When phosphorus trapped by the osmium vacancy in OsAl in Pm-3m, No. 221 (P next to 7 Os and 4 Al, one Al atom moved from its own site to a site of Os) is calculated with DFT-r2SCAN (remark: not checked against measurements), the interstitial P–vacancy binding energy without zero-point correction (positive = attractive) is 4.86 eV and the ZPE-corrected binding energy of interstitial phosphorus to the vacancy (positive for attraction) is 4.91 eV.
We ran r2SCAN on rescaled RPBE geometries on P at a vacancy trap site in nickel (Ni) in Fm-3m, No. 225 (ferromagnetic, P next to 12 Ni) (remark: not checked against measurements; this functional tends to overestimate metals' moments) and found that its interstitial P–vacancy binding energy without zero-point correction (positive = attractive) is 4.02 eV and its P–vacancy binding energy (relative to interstitial P, positive for attraction, including RPBE zero-point energy) is 4.07 eV.
When P trapped at a vacancy of N in TiAlN2 in I41/amd (P next to 3 Al and 3 Ti) is calculated with r2SCAN+rVV10 on rescaled r2SCAN geometries (remark: not checked against measurements; the small cell strains the interstitial, raising its energy), the interstitial P–vacancy binding energy without zero-point correction (positive = attractive) is 6.44 eV and the energy released when the vacancy captures an interstitial P atom (positive if exothermic, with r²SCAN zero-point correction) is 6.44 eV.
We ran RPBE on rescaled r2SCAN geometries on phosphorus trapped by the tungsten vacancy in tungsten monocarbide (WC) in P-6m2, No. 187 (P next to 3 C and 1 W) (remark: not checked against measurements; the small cell strains the interstitial, raising its energy) and found that its interstitial P–vacancy binding energy without zero-point correction (positive = attractive) is 6.39 eV and its energy released when the vacancy captures an interstitial P atom (positive if exothermic, with r²SCAN zero-point correction) is 6.43 eV.